CrCuGeS4 [C2/m], neutral S on the Ge site (S_Ge), supercell of 28 atoms
functional: DFT (PBEsol)
remark: doubtful: it relaxed to a cell whose proportions differ from the given one's by over 8%
cell spin magnetic moment: 0.000 Bohr magnetons
maximum site-projected spin moment: 2.392 Bohr magnetons

CsAuI4O12 [C2], N substituting for O (site 3 of 6), 8.33% N
functional: DFT (r2SCAN)
cell spin magnetic moment: 1 Bohr magnetons
maximum site-projected spin moment: 0.722 Bohr magnetons

CsB3H3 [Fm-3m], neutral interstitial Cs (Cs_i), supercell of 28 atoms
functional: MGGAC
remark: doubtful: the moment doesn't fit the electron count, so bands are partly filled on this k-mesh
cell spin magnetic moment: 0.560 Bohr magnetons
maximum site-projected spin moment: 0.030 Bohr magnetons

VCu3S3Se [R3m], S-site Br (Br_S), 1 of 12 replaced
functional: r2SCAN+rVV10
cell spin magnetic moment: 1 Bohr magnetons
maximum site-projected spin moment: 0.991 Bohr magnetons